First-principles data

With DFT (PBEsol), we obtain for tetragonal CdPb4S3Se2 (I4mm) (+2.25% equibiaxial strain in (110), other strain components zero) (remark: without LO-TO splitting) a highest phonon wavenumber at q = 0 (without LO–TO splitting) of 203 cm^-1.
Calculations on rhombohedral Al4CoRh2 (R-3m) with HSE06 hybrid DFT (remark: without LO-TO splitting) yield a highest phonon wavenumber at q = 0 (without LO–TO splitting) of 356 cm^-1.
With PET-OMAD-S (machine-learned potential), we obtain for monoclinic GaAl2Zr6C3 (C2/m) ((001)-plane biaxial strain: -1%) (remark: without LO-TO splitting) a highest phonon wavenumber at q = 0 (without LO–TO splitting) of 610 cm^-1.
Calculations on Ti2Ta2C3 (C2/m) (on the lattice of Cr2Ta2C3) with PET-OMat-S (machine-learned potential) (remark: without LO-TO splitting) yield a highest phonon wavenumber at q = 0 (without LO–TO splitting) of 872 cm^-1.
With PET-MAD-S 1.6 (machine-learned potential), we obtain for In5NP4 (Imm2) (remark: without LO-TO splitting) a highest phonon wavenumber at q = 0 (without LO–TO splitting) of 501 cm^-1.
Calculations on Ti4BO (P2/m) with r2SCAN meta-GGA (remark: without LO-TO splitting) yield a highest phonon wavenumber at q = 0 (without LO–TO splitting) of 675 cm^-1.
Calculations on tetragonal Ni2CoMgC (P4/mmm) with r2SCAN meta-GGA (remark: without LO-TO splitting) yield a highest phonon wavenumber at q = 0 (without LO–TO splitting) of 649 cm^-1.
Calculations on trigonal Al3Ni2Ru (P-3m1) with HSE06 hybrid DFT (remark: without LO-TO splitting) yield a highest phonon wavenumber at q = 0 (without LO–TO splitting) of 365 cm^-1.
Calculations on rhombohedral perovskite LAO with r2SCAN meta-GGA (remark: without LO-TO splitting) yield a highest phonon wavenumber at q = 0 (without LO–TO splitting) of 768 cm^-1.
With PET-OMat-S (machine-learned potential), we obtain for trigonal AlInLaGe2 (P3m1) (remark: without LO-TO splitting) a highest phonon wavenumber at q = 0 (without LO–TO splitting) of 225 cm^-1.
With MACE-MPA-0 (machine-learned potential), we obtain for hexagonal Nb4B2SnTe (P-6m2) (remark: without LO-TO splitting) a highest phonon wavenumber at q = 0 (without LO–TO splitting) of 475 cm^-1.
With PBEsol+SOC, we obtain for cubic CuAt (F-43m) (remark: without LO-TO splitting) a highest phonon wavenumber at q = 0 (without LO–TO splitting) of 127 cm^-1.
With DFT (PBEsol), we obtain for Hg2GeSnBi4 (I-4) (remark: without LO-TO splitting) a highest phonon wavenumber at q = 0 (without LO–TO splitting) of 175 cm^-1.
Calculations on YAgSn2S4 (P2/m) (+1% uniaxial strain along [001]) with r2SCAN meta-GGA (remark: without LO-TO splitting) yield a highest phonon wavenumber at q = 0 (without LO–TO splitting) of 280 cm^-1.
With r2SCAN meta-GGA, we obtain for tetragonal ZnPd6Hf (P4/mmm) ((001)-plane biaxial strain: +1.5%) (remark: without LO-TO splitting) a highest phonon wavenumber at q = 0 (without LO–TO splitting) of 208 cm^-1.
With SevenNet-0 (machine-learned potential), we obtain for rhombohedral PbCd3Se4 (R3m) (fixed Cd3HgSe4 cell) (remark: without LO-TO splitting) a highest phonon wavenumber at q = 0 (without LO–TO splitting) of 189 cm^-1.